Crystal & Space group & Case & Method & Remark & Result & expt. \\
\hline
orthorhombic SrCaRu₂O₆ & #44 & uniaxial strain ε = -1% along [100] & WC & - & computed band gap 0.0 eV & - \\
orthorhombic HfNiGe₂Si₂ & #22 & - & PET-OMat-S (machine-learned potential) & - & volume 16 Å³/atom & - \\
monoclinic ordered Zr₀.₅Ti₀.₅O₂ & #13 & - & PBEsol & - & volume 13 Å³/atom & - \\
wurtzite BP & P63mc & - & LDA & - & computed band gap 0.9 eV & BP (zinc blende, F-43m): band gap = 2.0 eV \\
trigonal WSiC₂ & #156 & - & PBEsol & - & volume 11 Å³/atom & - \\
PbCaRu2O6 & I-42m & - & LDA & - & magnetization M 0.0 μB per atom & - \\
hexagonal Ac₃Ge & #194 & - & PET-OMat-S (machine-learned potential) & without LO-TO splitting & ω_max(Γ) 109 cm⁻¹ & - \\
tetragonal ordered Mg₀.₅Zn₀.₅O & #115 & - & PBEsol & - & volume 12 Å³/atom & - \\
monoclinic ordered Ge₀.₄Si₀.₆ & #8 & under biaxial strain of -2% in the (010) plane & CHGNet 0.3.0 (machine-learned potential) & - & elastic strain energy 4.432 meV atom⁻¹; ⟨σ∥⟩ (tension positive) -1.571 GPa & - \\
fct CoPt & - & spin-unpolarized & PBE & - & average DOS within approximately ±0.4 eV of the Fermi level 2.073 states/eV per atom & - \\
tetragonal Ca₂ZrTiO₆ & #99 & - & PBEsol & - & lowest ω_opt(Γ) (< 0 if imaginary) 93.02 cm⁻¹; average high-frequency dielectric constant 4.631; zero-frequency electronic refractive index (directional average) 2.152; extraordinary minus ordinary refractive index -0.089 & - \\
tetragonal YBi₂O₄Cl & #123 & +2.25% biaxial strain parallel to (110), zero out-of-plane strain & PBEsol & - & static relative permittivity 33 & - \\
cubic CeO & #225 & - & r²SCAN & doubtful & average DOS within approximately ±0.2 eV of the Fermi level 0.929 states/eV per atom & - \\
Ag4FCl3 & P4/mmm & - & SevenNet-0 (machine-learned potential) & without LO-TO splitting & ω_max(Γ) 257 cm⁻¹ & - \\
monoclinic NiAuSn₆Bi₂ & #5 & under biaxial strain of -2.25% in the (010) plane & PBEsol & - & first-shell Ni bond distance (max.) 2.762 Å; strain component in the direction normal to (010) 2.251 % & - \\
CaMn4O8 & R-3m & +0.5% biaxial strain in the (0001) plane & PBE & - & magnetization M 0.8 μB per atom & - \\
tetragonal BaCuGaP₂ & #119 & +3.38% [100]/[001] shear strain & PBE & - & average nearest-neighbor distance ⟨dNN⟩ 2.620 Å; shortest Ga–neighbor distance in the first coordination shell 2.422 Å; first-shell Ga bond distance (max.) 2.499 Å & - \\
cubic GeCoSi & #216 & - & SevenNet-0 (machine-learned potential) & - & B0 138 GPa & - \\
ZnLa2O4 & I4/mmm & +2.25% shear strain between [110] and [001] & PBEsol & - & conduction-band effective mass 0.58 m_0 & - \\
trigonal CoZnO₂ & #156 & P3m1 ordering, 33% unlike pairs & PBEsol & - & unit cell dimension a 3.187 Å; lattice parameter c 15.71 Å; mass density 5.636 g/cc; average nearest-neighbor distance ⟨dNN⟩ 1.950 Å & - \\
Ni2Cu2N & P4/mmm & -0.8% uniaxial strain along [110] & r2SCAN+rVV10 & doubtful & average DOS within approximately ±0.2 eV of the Fermi level 0.412 states/eV per atom; spin polarization near the Fermi level -42.19 % & - \\
tetragonal HfTiNbN₃ & #107 & under biaxial strain of +3% in the (110) plane & PBEsol & - & strain component in the direction normal to (110) -1.133 % & - \\
trigonal PbMgSeTe & #156 & - & WC & - & conduction-band effective mass 0.40 m_0 & - \\
tetragonal ordered Hf₀.₅Zr₀.₅O₂ & #115 & +3% [001]/[110] shear strain & PBEsol & - & average nearest-neighbor distance ⟨dNN⟩ 2.064 Å; shortest Zr–neighbor distance in the first coordination shell 2.070 Å; first-shell Zr bond distance (max.) 2.073 Å & - \\
tetragonal PbSiGe₂ & #115 & - & PET-OMat-S (machine-learned potential) & - & G_Hill 24.74 GPa; Young's modulus E in the Hill approximation 63.42 GPa; elastic modulus C11 83.65 GPa; elastic modulus C12 28.89 GPa; elastic modulus C13 35.56 GPa; elastic modulus C33 69.24 GPa & - \\
orthorhombic Y₃Sc₄GaN₈ & #47 & - & PBEsol & doubtful: the gap is so narrow that the bands may be crossed or inverted & computed band gap 0.1 eV & - \\
tetragonal Ba₂TiSnO₆ & #99 & uniaxial strain ε = -1.5% along [110] & PET-MAD-S 1.6+D3(BJ) (machine-learned potential) & - & elastic strain energy 2.418 meV atom⁻¹; axial stress under uniaxial loading (tensile positive) -3.929 GPa & - \\
orthorhombic Fe₂RuPd₂Ni₃ & #25 & under biaxial strain of +1.5% in the (010) plane & LAK & - & average DOS within approximately ±0.2 eV of the Fermi level 0.493 states/eV per atom; spin polarization near the Fermi level -40.43 %; maximum spin magnetic moment on a single atom 3.385 μ_B & - \\
IrCo2Ni & Pmm2 & - & PBE & - & volume 12 Å³/atom & - \\
orthorhombic MgHf₂O₅ & #63 & pressure: 7.5 GPa & PBEsol & doubtful & conduction-band effective mass 0.52 m_0 & - \\
GeSi7C7Sn & P3m1 & +1% uniaxial strain along [0001] & PBEsol & - & unit cell dimension a 3.181 Å; lattice parameter c 21.99 Å; mass density 4.068 g/cc; average nearest-neighbor distance ⟨dNN⟩ 1.938 Å; shortest C–neighbor distance in the first coordination shell 1.847 Å; first-shell C bond distance (max.) 2.064 Å & - \\
hexagonal TaVCo₆ & #187 & - & r²SCAN & - & formation energy 0.0 eV/atom & - \\